Ru(0001)-(2×2) with 0.25 ML of O in hcp sites, C atom (bonded to H, O and C) of intact adsorbed MeCHO, surface coverage 0.99 nm⁻² | PBEsol ΔSCF on r2SCAN+rVV10 geometries (remark: not checked against measurements) | core-level C 1s binding-energy shift (relative to C bonded to H, O and C in gaseous MeCHO, after adding the adsorbate-free surface's work function) -3.19 eV
bare β-Si$_{3}$N$_{4}$ (0001) surface, C atom (bonded to H, 2 C and Ru, and to Si of the surface) of intact adsorbed RuCp2, surface coverage 0.67 nm⁻² | PBEsol ΔSCF on r2SCAN+rVV10 geometries (remark: not checked against measurements; the surface is metastable, as it has a lower form; partly dissociated, with a bond stretched by over 18%) | core-level C 1s binding-energy shift (relative to C bonded to H, 2 C and Ru in gaseous RuCp2) 0.80 eV
SiO$_{2}$/4H-SiC stack with (0001) and (000-1) interfaces (model 4), C atom (bonded to 1 N at 1.56 Å and 3 Si at 1.93 to 1.95 Å; bonded to the added N; 1.3 Å into the 4H-SiC from the interface at the Si face (0001) of 4H-SiC) at a C dangling bond (backed by three C, a C on a Si site of the top layer) with N in place of the C (charge 0; 0.9 Å into the 4H-SiC from the interface at the Si face (0001) of 4H-SiC) in a stack | r2SCAN ΔSCF on HSE06 geometries (remark: atoms' shifts narrowly missed their lab check; one small model of the interface) | core-level C 1s binding-energy shift (relative to the mean line inside the 4H-SiC without the defect) 1.26 eV
Mo(110)-(2×1) with 0.5 ML of O in threefold hollow sites, C atom (bonded to 3 H and O) of intact adsorbed MeOH, surface coverage 0.89 nm⁻² | RPBE ΔSCF on r2SCAN+rVV10 geometries (remark: not checked against measurements) | core-level C 1s binding-energy shift (relative to C bonded to 3 H and O in gaseous MeOH, after adding the adsorbate-free surface's work function) -0.84 eV
α-cristobalite SiO2(101) with 4.9 single silanols per nm², C atom (in C8H18MoN2; bonded to N and 3 C; one of 2 alike) of the adsorbed product of the step O-Mo(NtBu)2(NMe2)* + H → O-Mo(NtBu)2* + HNMe2 (earlier: Mo(NtBu)2(NMe2)2 binds at O-H and loses NMe2 as HNMe2), coverage 0.61 per nm² | PBEsol ΔSCF on r2SCAN+rVV10 geometries (remark: not checked against measurements; the product may have lower forms) | core-level C 1s binding-energy shift (relative to C bonded to N and 3 C in gaseous Mo(NtBu)2(NMe2)2) 0.12 eV
bare monoclinic HfO2(001), C atom (in C5H7O2; bonded to O and 2 C; one of 2 alike) of reacted acetylacetone (enol) (split into C5H7O2 (on Hf) and H (on O)), coverage 0.95 per nm² | HSE06 ΔSCF on r2SCAN+rVV10 geometries (remark: not checked against measurements; the surface is metastable, as it has a lower form; other products may be lower; less sure, as electrons probably drifted into a level that the hole pulls down) | core-level C 1s binding-energy shift (relative to C bonded to O and 2 C in gaseous Hacac, 1.31, 1.38 and 1.49 Å from its heavy neighbours) 0.39 eV
clean AlN(10-10) slab, C atom (in CH3In; bonded to 3 H and In) of reacted InMe3 (split into CH3In (on N) and 2 × CH3 (on Al)), surface coverage 1.08 nm⁻² | r2SCAN ΔSCF on r2SCAN+rVV10 geometries (remark: not checked against measurements; other products may be lower) | core-level C 1s binding-energy shift (relative to C bonded to 3 H and In in gaseous InMe3) 0.13 eV | initial-state part of the C 1s shift (relative to C bonded to 3 H and In in gaseous InMe3) 1.40 eV | final-state (screening) part of the C 1s shift (relative to C bonded to 3 H and In in gaseous InMe3) -1.27 eV
bare (-111) surface of monoclinic ZrO$_{2}$, C atom (bonded to 2 H, N and C; one of 3 alike) of intact adsorbed Hf(NEtMe)4, surface coverage 0.75 nm⁻² | r2SCAN ΔSCF on r2SCAN+rVV10 geometries (remark: not checked against measurements) | core-level C 1s binding-energy shift (relative to C bonded to 2 H, N and C in gaseous Hf(NEtMe)4) -0.47 eV | initial-state part of the C 1s shift (relative to C bonded to 2 H, N and C in gaseous Hf(NEtMe)4) 0.49 eV | final-state (screening) part of the C 1s shift (relative to C bonded to 2 H, N and C in gaseous Hf(NEtMe)4) -0.96 eV
bare GaN(10-10), C atom (in C2H6N; bonded to 3 H and N; one of 2 alike) of the adsorbed product of the step Hf(NMe2)4 → Hf(NMe2)3* + NMe2*, coverage 1.01 per nm² | PBEsol ΔSCF on r2SCAN+rVV10 geometries (remark: not checked against measurements; the product may have lower forms) | core-level C 1s binding-energy shift (relative to C bonded to 3 H and N in gaseous Hf(NMe2)4) -0.63 eV
clean Ir(111) surface, C atom (bonded to H and 2 C, and to Ir of the surface; one of 2 alike) of intact adsorbed pyrrole, surface coverage 0.98 nm⁻² | r2SCAN ΔSCF on r2SCAN+rVV10 geometries (remark: not checked against measurements) | core-level C 1s binding-energy shift (relative to C bonded to H and 2 C in gaseous pyrrole, after adding the adsorbate-free surface's work function) 0.23 eV | initial-state part of the C 1s shift (relative to C bonded to H and 2 C in gaseous pyrrole, after adding the adsorbate-free surface's work function) 3.32 eV | final-state (screening) part of the C 1s shift (relative to C bonded to H and 2 C in gaseous pyrrole, after adding the adsorbate-free surface's work function) -3.09 eV
Si(100)-p(2×2) (clean, buckled dimers), C atom (bonded to H and 2 C, and to Si of the surface; one of 4 alike) of intact adsorbed benzene, surface coverage 0.85 nm⁻² | r2SCAN ΔSCF on r2SCAN+rVV10 geometries (remark: not checked against measurements) | core-level C 1s binding-energy shift (relative to C bonded to H and 2 C in gaseous C6H6) -1.04 eV | initial-state part of the C 1s shift (relative to C bonded to H and 2 C in gaseous C6H6) 1.18 eV | final-state (screening) part of the C 1s shift (relative to C bonded to H and 2 C in gaseous C6H6) -2.22 eV
hydroxylated α-Al2O3(0001), with 15.3 bridging OH per nm², C atom (bonded to 3 H and C; one of 3 alike) of intact adsorbed GaEt3, coverage 0.73 per nm² | HSE06 ΔSCF on r2SCAN+rVV10 geometries (remark: not checked against measurements) | core-level C 1s binding-energy shift (relative to C bonded to 3 H and C in gaseous GaEt3) -1.48 eV
bare RuAl(110), C atom (in C14H17Ru; bonded to 3 C and Ru; one of 2 alike) of reacted Ru(EtCp)2 (split into C14H17Ru (on Al and Ru) and H (on Ru)), coverage 1.00 per nm² | r2SCAN ΔSCF on r2SCAN+rVV10 geometries (remark: not checked against measurements; other products may be lower) | core-level C 1s binding-energy shift (relative to C bonded to 3 C and Ru in gaseous Ru(EtCp)2, after adding the adsorbate-free surface's work function) -0.56 eV | initial-state part of the C 1s shift (relative to C bonded to 3 C and Ru in gaseous Ru(EtCp)2, after adding the adsorbate-free surface's work function) 1.46 eV | final-state (screening) part of the C 1s shift (relative to C bonded to 3 C and Ru in gaseous Ru(EtCp)2, after adding the adsorbate-free surface's work function) -2.02 eV
bare Cu(111), C atom (bonded to H and 2 C; one of 5 alike) of intact adsorbed aniline, coverage 1.14 per nm² | r2SCAN ΔSCF on r2SCAN+rVV10 geometries (remark: not checked against measurements) | core-level C 1s binding-energy shift (relative to C bonded to H and 2 C in gaseous aniline, 1.39 and 1.40 Å from its heavy neighbours, after adding the adsorbate-free surface's work function) -0.40 eV | initial-state part of the C 1s shift (relative to C bonded to H and 2 C in gaseous aniline, 1.39 and 1.40 Å from its heavy neighbours, after adding the adsorbate-free surface's work function) 1.96 eV | final-state (screening) part of the C 1s shift (relative to C bonded to H and 2 C in gaseous aniline, 1.39 and 1.40 Å from its heavy neighbours, after adding the adsorbate-free surface's work function) -2.36 eV